First-principles data

* Cl/Si(001)-(2×1), Cl-covered everywhere but the reaction site, reaction SiCl2(g) → SiCl2* (addition to dangling bonds; the Si atom bridges the two sites) at the two atoms of one dimer (bare Si and bare Si), 2.36 nm² surface cell: rev-vdW-DF2//r2SCAN+rVV10 (remark: r2SCAN+rVV10 missed its lab check on barriers; a barrierless path may exist; a lower path may exist; the saddle may be that of another motion) forward reaction barrier from the adsorbed state 0.15 eV, transition-state energy relative to the separated reactants -1.27 eV, energy barrier of the reverse step 0.87 eV
* SiOCH model surface of methylated a-SiO₂ (2.8 Si-CH₃/nm², 1.4 OH/nm²), reaction C8H18O3P* + H2 → OctPO3H2 + H* at a full inhibitor layer of octylphosphonic acid (bound by OctPO3H2 + OH* → PC8H18O3* + H2O; 0.7 per nm²), 1.45 nm² supercell: ωB97M-V//r2SCAN+rVV10 (remark: r2SCAN+rVV10 missed its lab check on layers' densities and losses; crowded by its periodic images; one patch of a glass that a learned potential made; the slab may have a lower form) transition-state energy relative to the adsorbed state 1.71 eV, transition-state energy relative to the separated reactants 1.55 eV
* Si0.5Ge0.5(100)-(2×1), with one Cl on each dimer atom, etch step (*Ge)GeCl3 + Cl(g) → *Ge• + GeCl4(g) (Cl• breaking the last Ge-Ge back bond; once the site has reacted with 2 Cl2), at a site where one Ge atom starts bonded to Cl at 2.17, Cl at 2.17, Cl at 2.18, Ge at 2.57 Å, 1.22 nm² cell: RPBE//r2SCAN+rVV10 (remark: r2SCAN+rVV10 missed its lab check on barriers; a lower path may exist; includes the strain of a crowded layer; one random arrangement of the alloy; semilocal DFT tends to lower or remove radicals' barriers) intrinsic barrier from the adsorbed state 0.42 eV, reverse activation barrier relative to the adsorbed products 4.89 eV, highest overall barrier between any state and a later state, with the desorption step counted 0.42 eV
* β-Si3N4(0001) with 6.0 NH2 and 6.0 NH per nm², reaction N-Hf(C5H5)(NMe2)2* + N2H4 → N-Hf(C5H5)(NMe2)(NHNH2)* + HNMe2 (co-reactant's ligand exchange; following N-H* + HfCp(NMe2)3 → N-Hf(C5H5)(NMe2)2* + HNMe2; the grafted Hf is bonded to one NH of the surface), 1.50 nm² cell: ωB97M-V//r2SCAN+rVV10 (remark: r2SCAN+rVV10 missed its lab check on barriers) forward reaction barrier from the adsorbed state 1.05 eV, transition-state energy relative to the separated reactants 0.54 eV, Ea,rev (from adsorbed products) 0.59 eV, energetic span δE, max(Ej − Ei) with state j after state i, desorption included 1.05 eV